Relaxed structures from a DFT study of Ir(MeCp)(cod) adsorbed on Ir(100)

They can include metastable forms and reference structures, such as a clean host or a free molecule. Learned potentials proposed many of the starting structures, and made any amorphous part.

A slab (C14H19Ir126), relaxed in rev-vdW-DF2 with the first 75 atoms held:
159
Lattice="13.643 0 0 0 13.643 0 0 0 27.5" pbc="T T F"
Ir 0 0 6
Ir 2.729 0 6
Ir 5.457 0 6
Ir 8.186 0 6
Ir 10.914 0 6
Ir 0 2.729 6
Ir 2.729 2.729 6
Ir 5.457 2.729 6
Ir 8.186 2.729 6
Ir 10.914 2.729 6
Ir 0 5.457 6
Ir 2.729 5.457 6
Ir 5.457 5.457 6
Ir 8.186 5.457 6
Ir 10.914 5.457 6
Ir 0 8.186 6
Ir 2.729 8.186 6
Ir 5.457 8.186 6
Ir 8.186 8.186 6
Ir 10.914 8.186 6
Ir 0 10.914 6
Ir 2.729 10.914 6
Ir 5.457 10.914 6
Ir 8.186 10.914 6
Ir 10.914 10.914 6
Ir 1.364 1.364 7.929
Ir 4.093 1.364 7.929
Ir 6.822 1.364 7.929
Ir 9.55 1.364 7.929
Ir 12.279 1.364 7.929
Ir 1.364 4.093 7.929
Ir 4.093 4.093 7.929
Ir 6.822 4.093 7.929
Ir 9.55 4.093 7.929
Ir 12.279 4.093 7.929
Ir 1.364 6.822 7.929
Ir 4.093 6.822 7.929
Ir 6.822 6.822 7.929
Ir 9.55 6.822 7.929
Ir 12.279 6.822 7.929
Ir 1.364 9.55 7.929
Ir 4.093 9.55 7.929
Ir 6.822 9.55 7.929
Ir 9.55 9.55 7.929
Ir 12.279 9.55 7.929
Ir 1.364 12.279 7.929
Ir 4.093 12.279 7.929
Ir 6.822 12.279 7.929
Ir 9.55 12.279 7.929
Ir 12.279 12.279 7.929
Ir 0 0 9.859
Ir 2.729 0 9.859
Ir 5.457 0 9.859
Ir 8.186 0 9.859
Ir 10.914 0 9.859
Ir 0 2.729 9.859
Ir 2.729 2.729 9.859
Ir 5.457 2.729 9.859
Ir 8.186 2.729 9.859
Ir 10.914 2.729 9.859
Ir 0 5.457 9.859
Ir 2.729 5.457 9.859
Ir 5.457 5.457 9.859
Ir 8.186 5.457 9.859
Ir 10.914 5.457 9.859
Ir 0 8.186 9.859
Ir 2.729 8.186 9.859
Ir 5.457 8.186 9.859
Ir 8.186 8.186 9.859
Ir 10.914 8.186 9.859
Ir 0 10.914 9.859
Ir 2.729 10.914 9.859
Ir 5.457 10.914 9.859
Ir 8.186 10.914 9.859
Ir 10.914 10.914 9.859
Ir 1.359 1.366 11.816
Ir 4.096 1.373 11.811
Ir 6.824 1.356 11.816
Ir 9.549 1.363 11.809
Ir 12.276 1.365 11.807
Ir 1.37 4.087 11.827
Ir 4.087 4.092 11.821
Ir 6.825 4.096 11.802
Ir 9.554 4.099 11.808
Ir 12.279 4.095 11.81
Ir 1.36 6.822 11.809
Ir 4.091 6.821 11.808
Ir 6.828 6.826 11.807
Ir 9.551 6.823 11.814
Ir 12.278 6.823 11.812
Ir 4.094 9.548 11.807
Ir 12.277 9.549 11.812
Ir 1.36 9.55 11.808
Ir 6.823 9.552 11.811
Ir 9.551 9.55 11.812
Ir 1.362 12.277 11.821
Ir 4.094 12.276 11.817
Ir 6.819 12.282 11.826
Ir 9.548 12.277 11.812
Ir 12.278 12.275 11.808
Ir 8.2 0.002 13.636
Ir 10.913 -0.001 13.63
Ir 13.622 0.001 13.63
Ir 8.199 2.731 13.626
Ir 10.913 2.73 13.629
Ir 13.625 2.726 13.633
Ir 5.496 2.756 13.623
Ir -0.001 5.457 13.633
Ir 2.725 5.473 13.632
Ir 5.46 5.469 13.623
Ir 8.186 5.457 13.631
Ir 10.916 5.458 13.632
Ir -0.001 8.186 13.632
Ir 2.728 8.184 13.629
Ir 5.458 8.185 13.629
Ir 8.186 8.188 13.631
Ir 10.914 8.186 13.631
Ir -0.001 10.915 13.633
Ir 2.729 10.894 13.63
Ir 5.455 10.9 13.632
Ir 8.185 10.915 13.633
Ir 10.914 10.914 13.632
Ir 2.724 0.004 13.65
Ir 5.449 0.02 13.687
Ir 2.734 2.721 13.7
C 4.733 0.331 15.744
C 3.233 0.541 15.682
C 2.987 2.033 15.819
H 4.463 4.705 15.927
H 2.029 2.382 16.227
H 5.099 13.021 16.158
H 2.55 13.455 16.157
C 5.258 1.602 16.312
C 4.239 2.608 16.346
H 6.314 1.791 16.513
C 4.411 4.021 16.798
H 5.342 4.148 17.365
H 3.555 4.344 17.41
Ir 3.895 1.003 17.943
H 1.971 12.796 18.454
H 1.433 1.461 18.914
H 6.247 0.314 18.977
H 5.675 2.647 19.102
C 2.662 13.346 19.106
C 5.282 0.548 19.444
C 2.326 1.058 19.406
H 3.771 11.564 19.428
C 4.932 1.946 19.502
C 3.509 12.465 20.003
H 3.763 3.577 20.191
C 4.013 2.56 20.534
C 4.803 13.165 20.465
H 5.591 12.413 20.615
C 2.715 1.749 20.705
H 2.921 12.115 20.872
H 1.9 2.418 21.017
H 4.659 0.013 21.44
H 2.822 1.002 21.505
H 4.539 2.681 21.5

A slab (C14H19Ir126), relaxed in rev-vdW-DF2 with the first 75 atoms held:
159
Lattice="13.643 0 0 0 13.643 0 0 0 27.5" pbc="T T F"
Ir 0 0 6
Ir 2.729 0 6
Ir 5.457 0 6
Ir 8.186 0 6
Ir 10.914 0 6
Ir 0 2.729 6
Ir 2.729 2.729 6
Ir 5.457 2.729 6
Ir 8.186 2.729 6
Ir 10.914 2.729 6
Ir 0 5.457 6
Ir 2.729 5.457 6
Ir 5.457 5.457 6
Ir 8.186 5.457 6
Ir 10.914 5.457 6
Ir 0 8.186 6
Ir 2.729 8.186 6
Ir 5.457 8.186 6
Ir 8.186 8.186 6
Ir 10.914 8.186 6
Ir 0 10.914 6
Ir 2.729 10.914 6
Ir 5.457 10.914 6
Ir 8.186 10.914 6
Ir 10.914 10.914 6
Ir 1.364 1.364 7.929
Ir 4.093 1.364 7.929
Ir 6.822 1.364 7.929
Ir 9.55 1.364 7.929
Ir 12.279 1.364 7.929
Ir 1.364 4.093 7.929
Ir 4.093 4.093 7.929
Ir 6.822 4.093 7.929
Ir 9.55 4.093 7.929
Ir 12.279 4.093 7.929
Ir 1.364 6.822 7.929
Ir 4.093 6.822 7.929
Ir 6.822 6.822 7.929
Ir 9.55 6.822 7.929
Ir 12.279 6.822 7.929
Ir 1.364 9.55 7.929
Ir 4.093 9.55 7.929
Ir 6.822 9.55 7.929
Ir 9.55 9.55 7.929
Ir 12.279 9.55 7.929
Ir 1.364 12.279 7.929
Ir 4.093 12.279 7.929
Ir 6.822 12.279 7.929
Ir 9.55 12.279 7.929
Ir 12.279 12.279 7.929
Ir 0 0 9.859
Ir 2.729 0 9.859
Ir 5.457 0 9.859
Ir 8.186 0 9.859
Ir 10.914 0 9.859
Ir 0 2.729 9.859
Ir 2.729 2.729 9.859
Ir 5.457 2.729 9.859
Ir 8.186 2.729 9.859
Ir 10.914 2.729 9.859
Ir 0 5.457 9.859
Ir 2.729 5.457 9.859
Ir 5.457 5.457 9.859
Ir 8.186 5.457 9.859
Ir 10.914 5.457 9.859
Ir 0 8.186 9.859
Ir 2.729 8.186 9.859
Ir 5.457 8.186 9.859
Ir 8.186 8.186 9.859
Ir 10.914 8.186 9.859
Ir 0 10.914 9.859
Ir 2.729 10.914 9.859
Ir 5.457 10.914 9.859
Ir 8.186 10.914 9.859
Ir 10.914 10.914 9.859
Ir 1.366 1.365 11.805
Ir 4.099 1.364 11.807
Ir 6.822 1.365 11.812
Ir 9.549 1.366 11.813
Ir 12.273 1.366 11.806
Ir 1.366 4.089 11.804
Ir 4.097 4.091 11.808
Ir 6.823 4.091 11.812
Ir 9.549 4.091 11.812
Ir 12.275 4.093 11.808
Ir 1.364 6.817 11.812
Ir 4.096 6.821 11.82
Ir 6.822 6.818 11.809
Ir 9.547 6.816 11.807
Ir 12.279 6.825 11.821
Ir 4.099 9.548 11.815
Ir 6.824 9.549 11.807
Ir 9.551 9.55 11.806
Ir 1.359 9.553 11.81
Ir 12.281 9.55 11.832
Ir 1.365 12.275 11.823
Ir 4.089 12.276 11.822
Ir 6.82 12.282 11.808
Ir 9.549 12.286 11.805
Ir 12.286 12.275 11.819
Ir 0 0.029 13.627
Ir 2.73 0.022 13.632
Ir 5.457 0 13.633
Ir 8.185 0.001 13.631
Ir 10.914 0 13.632
Ir -0.001 2.729 13.626
Ir 2.73 2.729 13.628
Ir 5.458 2.728 13.631
Ir 8.185 2.729 13.631
Ir 10.915 2.73 13.631
Ir 0.001 5.435 13.625
Ir 2.731 5.441 13.626
Ir 5.458 5.457 13.631
Ir 8.186 5.456 13.631
Ir 10.913 5.459 13.63
Ir 5.476 8.185 13.633
Ir 8.188 8.184 13.629
Ir 10.894 8.184 13.633
Ir 5.478 10.913 13.629
Ir 8.187 10.916 13.626
Ir 10.887 10.917 13.628
Ir 0.012 8.166 13.684
Ir 2.72 8.186 13.666
Ir 2.752 10.915 13.669
Ir 13.606 10.948 13.695
C 2.134 8.688 15.676
C 2.308 10.19 15.736
C 0.643 8.405 15.772
C 0.956 10.818 15.761
C 0.004 9.728 16.016
H 0.789 11.872 15.996
H 0.587 6.267 16.119
H 3.208 10.669 16.149
H 12.574 9.858 16.164
H 2.801 8.072 16.297
H 12.726 7.112 16.559
C 0.179 7.191 16.565
H 0.53 7.243 17.61
Ir 1.308 10.038 17.848
H 12.589 11.106 18.502
H 3.352 11.604 18.616
H 3.677 9.216 18.798
H 12.924 8.785 19.069
C 13.487 10.868 19.089
C 2.608 11.048 19.199
C 2.79 9.63 19.298
H 0.26 12.941 19.268
C 0.04 9.486 19.439
C 0.382 12.037 19.884
H 2.396 7.725 20.149
C 1.871 11.864 20.25
H 2.342 12.853 20.336
C 2.259 8.779 20.434
C 0.763 9.039 20.706
H 13.413 12.197 20.792
H 0.294 8.119 21.084
H 1.977 11.384 21.234
H 2.858 8.931 21.351
H 0.63 9.794 21.495

A slab (C14H19Ir126), relaxed in rev-vdW-DF2 with the first 75 atoms held:
159
Lattice="13.643 0 0 0 13.643 0 0 0 27.5" pbc="T T F"
Ir 0 0 6
Ir 2.729 0 6
Ir 5.457 0 6
Ir 8.186 0 6
Ir 10.914 0 6
Ir 0 2.729 6
Ir 2.729 2.729 6
Ir 5.457 2.729 6
Ir 8.186 2.729 6
Ir 10.914 2.729 6
Ir 0 5.457 6
Ir 2.729 5.457 6
Ir 5.457 5.457 6
Ir 8.186 5.457 6
Ir 10.914 5.457 6
Ir 0 8.186 6
Ir 2.729 8.186 6
Ir 5.457 8.186 6
Ir 8.186 8.186 6
Ir 10.914 8.186 6
Ir 0 10.914 6
Ir 2.729 10.914 6
Ir 5.457 10.914 6
Ir 8.186 10.914 6
Ir 10.914 10.914 6
Ir 1.364 1.364 7.929
Ir 4.093 1.364 7.929
Ir 6.822 1.364 7.929
Ir 9.55 1.364 7.929
Ir 12.279 1.364 7.929
Ir 1.364 4.093 7.929
Ir 4.093 4.093 7.929
Ir 6.822 4.093 7.929
Ir 9.55 4.093 7.929
Ir 12.279 4.093 7.929
Ir 1.364 6.822 7.929
Ir 4.093 6.822 7.929
Ir 6.822 6.822 7.929
Ir 9.55 6.822 7.929
Ir 12.279 6.822 7.929
Ir 1.364 9.55 7.929
Ir 4.093 9.55 7.929
Ir 6.822 9.55 7.929
Ir 9.55 9.55 7.929
Ir 12.279 9.55 7.929
Ir 1.364 12.279 7.929
Ir 4.093 12.279 7.929
Ir 6.822 12.279 7.929
Ir 9.55 12.279 7.929
Ir 12.279 12.279 7.929
Ir 0 0 9.859
Ir 2.729 0 9.859
Ir 5.457 0 9.859
Ir 8.186 0 9.859
Ir 10.914 0 9.859
Ir 0 2.729 9.859
Ir 2.729 2.729 9.859
Ir 5.457 2.729 9.859
Ir 8.186 2.729 9.859
Ir 10.914 2.729 9.859
Ir 0 5.457 9.859
Ir 2.729 5.457 9.859
Ir 5.457 5.457 9.859
Ir 8.186 5.457 9.859
Ir 10.914 5.457 9.859
Ir 0 8.186 9.859
Ir 2.729 8.186 9.859
Ir 5.457 8.186 9.859
Ir 8.186 8.186 9.859
Ir 10.914 8.186 9.859
Ir 0 10.914 9.859
Ir 2.729 10.914 9.859
Ir 5.457 10.914 9.859
Ir 8.186 10.914 9.859
Ir 10.914 10.914 9.859
Ir 1.371 1.36 11.808
Ir 4.094 1.363 11.814
Ir 6.822 1.363 11.812
Ir 9.548 1.367 11.813
Ir 12.278 1.366 11.81
Ir 1.368 4.089 11.802
Ir 4.097 4.086 11.807
Ir 6.823 4.092 11.811
Ir 9.553 4.097 11.826
Ir 12.27 4.09 11.816
Ir 1.363 6.827 11.821
Ir 4.092 6.823 11.809
Ir 6.819 6.821 11.807
Ir 9.548 6.82 11.818
Ir 12.287 6.818 11.81
Ir 1.358 9.544 11.827
Ir 4.093 9.554 11.81
Ir 6.821 9.555 11.808
Ir 9.548 9.553 11.82
Ir 12.28 9.556 11.816
Ir 1.367 12.278 11.81
Ir 4.094 12.279 11.812
Ir 6.821 12.28 11.812
Ir 9.546 12.28 11.808
Ir 12.28 12.282 11.807
Ir 0.002 0.002 13.629
Ir 5.457 0 13.631
Ir 8.185 0.001 13.632
Ir 10.913 0.002 13.63
Ir 0.002 2.716 13.627
Ir 2.728 2.728 13.631
Ir 5.459 2.728 13.631
Ir 8.186 2.729 13.633
Ir 10.916 2.715 13.637
Ir 0.027 5.419 13.621
Ir 2.739 5.454 13.624
Ir 5.456 5.456 13.629
Ir 8.171 5.46 13.632
Ir 2.744 8.189 13.632
Ir 5.456 8.187 13.629
Ir 8.165 8.185 13.63
Ir 10.918 8.191 13.647
Ir 2.728 10.915 13.633
Ir 5.457 10.915 13.632
Ir 8.186 10.915 13.633
Ir 10.916 10.936 13.629
Ir 13.641 10.932 13.632
Ir 2.73 13.641 13.632
Ir 10.936 5.467 13.691
Ir 13.636 8.179 13.699
C 11.449 7.688 15.677
C 11.236 6.189 15.752
C 12.942 7.931 15.816
H 1.956 6.423 15.94
H 10.72 8.377 16.142
H 10.279 5.83 16.162
H 13.293 8.893 16.214
C 12.499 5.671 16.343
C 13.509 6.684 16.363
H 12.683 4.617 16.56
C 1.279 6.51 16.814
H 1.398 5.596 17.41
H 1.616 7.38 17.397
Ir 11.901 7.077 17.943
H 10.06 9.028 18.387
H 12.369 9.571 18.823
H 11.198 4.768 19.059
C 10.607 8.358 19.063
H 13.537 5.33 19.162
C 11.964 8.697 19.348
H 8.82 7.269 19.424
C 11.439 5.747 19.492
C 12.84 6.091 19.536
C 9.722 7.548 19.99
H 0.835 7.271 20.188
C 10.418 6.269 20.498
C 13.458 7.043 20.536
H 9.663 5.49 20.68
C 12.657 8.353 20.658
H 9.375 8.168 20.837
H 13.333 9.174 20.936
H 10.912 6.447 21.465
H 13.572 6.552 21.521
H 11.912 8.282 21.464

A slab (C14H19Ir126), relaxed in rev-vdW-DF2 with the first 75 atoms held:
159
Lattice="13.643 0 0 0 13.643 0 0 0 27.5" pbc="T T F"
Ir 0 0 6
Ir 2.729 0 6
Ir 5.457 0 6
Ir 8.186 0 6
Ir 10.914 0 6
Ir 0 2.729 6
Ir 2.729 2.729 6
Ir 5.457 2.729 6
Ir 8.186 2.729 6
Ir 10.914 2.729 6
Ir 0 5.457 6
Ir 2.729 5.457 6
Ir 5.457 5.457 6
Ir 8.186 5.457 6
Ir 10.914 5.457 6
Ir 0 8.186 6
Ir 2.729 8.186 6
Ir 5.457 8.186 6
Ir 8.186 8.186 6
Ir 10.914 8.186 6
Ir 0 10.914 6
Ir 2.729 10.914 6
Ir 5.457 10.914 6
Ir 8.186 10.914 6
Ir 10.914 10.914 6
Ir 1.364 1.364 7.929
Ir 4.093 1.364 7.929
Ir 6.822 1.364 7.929
Ir 9.55 1.364 7.929
Ir 12.279 1.364 7.929
Ir 1.364 4.093 7.929
Ir 4.093 4.093 7.929
Ir 6.822 4.093 7.929
Ir 9.55 4.093 7.929
Ir 12.279 4.093 7.929
Ir 1.364 6.822 7.929
Ir 4.093 6.822 7.929
Ir 6.822 6.822 7.929
Ir 9.55 6.822 7.929
Ir 12.279 6.822 7.929
Ir 1.364 9.55 7.929
Ir 4.093 9.55 7.929
Ir 6.822 9.55 7.929
Ir 9.55 9.55 7.929
Ir 12.279 9.55 7.929
Ir 1.364 12.279 7.929
Ir 4.093 12.279 7.929
Ir 6.822 12.279 7.929
Ir 9.55 12.279 7.929
Ir 12.279 12.279 7.929
Ir 0 0 9.859
Ir 2.729 0 9.859
Ir 5.457 0 9.859
Ir 8.186 0 9.859
Ir 10.914 0 9.859
Ir 0 2.729 9.859
Ir 2.729 2.729 9.859
Ir 5.457 2.729 9.859
Ir 8.186 2.729 9.859
Ir 10.914 2.729 9.859
Ir 0 5.457 9.859
Ir 2.729 5.457 9.859
Ir 5.457 5.457 9.859
Ir 8.186 5.457 9.859
Ir 10.914 5.457 9.859
Ir 0 8.186 9.859
Ir 2.729 8.186 9.859
Ir 5.457 8.186 9.859
Ir 8.186 8.186 9.859
Ir 10.914 8.186 9.859
Ir 0 10.914 9.859
Ir 2.729 10.914 9.859
Ir 5.457 10.914 9.859
Ir 8.186 10.914 9.859
Ir 10.914 10.914 9.859
Ir 1.365 1.361 11.82
Ir 4.093 1.361 11.81
Ir 6.82 1.357 11.805
Ir 9.555 1.371 11.821
Ir 12.282 1.361 11.816
Ir 1.37 4.093 11.811
Ir 4.097 4.091 11.805
Ir 6.821 4.093 11.804
Ir 9.555 4.092 11.83
Ir 12.274 4.095 11.811
Ir 1.363 6.823 11.821
Ir 4.093 6.825 11.808
Ir 6.821 6.829 11.805
Ir 9.56 6.809 11.825
Ir 12.28 6.822 11.824
Ir 9.544 9.55 11.806
Ir 1.369 9.553 11.807
Ir 4.095 9.551 11.812
Ir 6.821 9.551 11.812
Ir 12.279 9.552 11.805
Ir 1.368 12.277 11.809
Ir 4.094 12.278 11.812
Ir 6.821 12.278 11.812
Ir 9.545 12.279 11.807
Ir 12.28 12.277 11.806
Ir 2.728 -0.001 13.632
Ir 5.457 -0.001 13.631
Ir 8.185 0 13.633
Ir 2.744 2.729 13.628
Ir 5.457 2.728 13.627
Ir 8.16 2.726 13.63
Ir 2.747 5.456 13.625
Ir 5.457 5.458 13.627
Ir 8.155 5.458 13.629
Ir 0.002 8.206 13.632
Ir 2.727 8.187 13.63
Ir 5.457 8.185 13.631
Ir 8.185 8.186 13.633
Ir 10.915 8.215 13.626
Ir 0.002 10.913 13.629
Ir 2.73 10.914 13.631
Ir 5.457 10.914 13.63
Ir 8.185 10.915 13.631
Ir 10.913 10.915 13.626
Ir 0.001 13.625 13.633
Ir 10.916 13.62 13.627
Ir 0.003 2.739 13.668
Ir 10.902 2.688 13.678
Ir 0.008 5.443 13.669
Ir 10.887 5.511 13.71
C 13.172 3.352 15.68
C 10.926 4.286 15.737
C 13.303 4.869 15.727
C 11.71 3.027 15.801
H 9.851 4.355 15.906
C 11.903 5.378 15.904
H 11.318 2.047 16.091
H 11.664 6.421 16.122
H 1.75 5.109 16.249
H 0.231 2.777 16.301
C 0.764 5.456 16.598
H 0.76 6.554 16.554
H 0.646 5.138 17.651
Ir 11.658 4.102 17.832
H 10.099 1.997 18.377
H 10.471 6.429 18.424
H 12.461 1.742 18.814
H 8.6 5.049 18.948
C 10.562 2.746 19.031
C 10.669 5.524 19.014
H 12.727 6.129 19.235
C 11.968 2.604 19.284
C 12.006 5.348 19.51
C 9.434 4.929 19.657
H 8.627 2.935 19.95
C 9.606 3.433 19.996
H 0.109 3.033 20.353
C 12.668 3.126 20.523
H 9.157 5.505 20.559
C 12.324 4.603 20.802
H 9.969 3.305 21.028
H 13.174 5.09 21.302
H 12.438 2.492 21.4
H 11.476 4.684 21.499
